Calculations on the gas-phase dissociation Ni(CO)2(NCMe) → Ni(CO)(NCMe) + CO (NCMe: acetonitrile) with ωB97M-V//ωB97X-D3(BJ) (remark: not checked against measurements) yield a bond strength (BDE, 0 K) of 1.11 eV. Calculations on the gas-phase dissociation MoCl3(OEt) → MoCl3 + OEt with CCSD(T)//ωB97X-D3(BJ) (remark: not checked against measurements; a structure keeps a stray imaginary mode) yield a bond strength (BDE, 0 K) of 3.39 eV. With B2GP-PLYP-D3(BJ)//ωB97X-D3(BJ), we obtain for the gas-phase dissociation TeH(NHtBu) → TeH + NHtBu (remark: not checked against measurements) a bond strength (BDE, 0 K) of 1.95 eV. With CCSD(T)//ωB97X-D3(BJ), we obtain for the gas-phase dissociation SnMe(OMe)2 → Sn(OMe)2 + CH3 (remark: not checked against measurements) a bond strength (BDE, 0 K) of 0.73 eV. Calculations on the gas-phase dissociation VCpF → VCp + F with ωB97M-V//ωB97X-D3(BJ) (remark: not checked against measurements) yield a bond strength (BDE, 0 K) of 6.70 eV. Calculations on the gas-phase dissociation Cr(CO)5(SMe2) → Cr(CO)4(SMe2) + CO with r2SCAN-D4//ωB97X-D3(BJ) (remark: not checked against measurements) yield a bond strength (BDE, 0 K) of 1.73 eV. Calculations on the gas-phase dissociation NbHEt4 → NbHEt3 + C2H5 with r2SCAN-D4//ωB97X-D3(BJ) (remark: not checked against measurements) yield a bond strength (BDE, 0 K) of 1.79 eV. Calculations on the gas-phase dissociation MnCp(CO)2(NCMe) → MnCp(CO)2 + MeCN (NCMe: acetonitrile) with B2GP-PLYP-D3(BJ)//ωB97X-D3(BJ) (remark: not checked against measurements; the double hybrid and the other functionals disagree; a ground state's spin is unsure; spin-contaminated) yield a bond strength (BDE, 0 K) of 2.06 eV. With CCSD(T)//ωB97X-D3(BJ), we obtain for the gas-phase dissociation Mg(EtCp)(OH) → Mg(EtCp) + OH (remark: not checked against measurements) a bond strength (BDE, 0 K) of 4.72 eV. With ωB97M-V//ωB97X-D3(BJ), we obtain for the gas-phase dissociation AsMe2(OtBu) → AsMe(OtBu) + CH3 (remark: not checked against measurements) a bond strength (BDE, 0 K) of 2.69 eV. Calculations on the gas-phase dissociation SiF(OMe)3 → SiF(OMe)2 + OCH3 with CCSD(T)//ωB97X-D3(BJ) (remark: not checked against measurements) yield a bond strength (BDE, 0 K) of 5.43 eV. Calculations on the gas-phase dissociation TiEt4 → TiEt3 + C2H5 with ωB97M-V//ωB97X-D3(BJ) (remark: not checked against measurements) yield a bond strength (BDE, 0 K) of 2.49 eV. With r2SCAN-D4//ωB97X-D3(BJ), we obtain for the gas-phase dissociation ScCl2(OtBu) → ScCl(OtBu) + Cl (remark: not checked against measurements) a bond strength (BDE, 0 K) of 5.30 eV. Calculations on the gas-phase dissociation CoFCl(tmeda) → CoF(tmeda) + Cl (tmeda: tetramethylethylenediamine) with PBE0-D3(BJ)//ωB97X-D3(BJ) (remark: not checked against measurements) yield a bond strength (BDE, 0 K) of 4.61 eV. With r2SCAN-D4//ωB97X-D3(BJ), we obtain for the gas-phase dissociation SbCl2(NEtMe) → SbCl2 + NEtMe (remark: not checked against measurements) a bond strength (BDE, 0 K) of 2.16 eV. Calculations on the vapor-phase elimination of atomic Br from WBr6 to give WBr5 with CCSD(T)//ωB97X-D3(BJ) (remark: not checked against measurements; some of this molecule's thresholds have a large triples correction) yield a bond strength (BDE, 0 K) of 1.28 eV.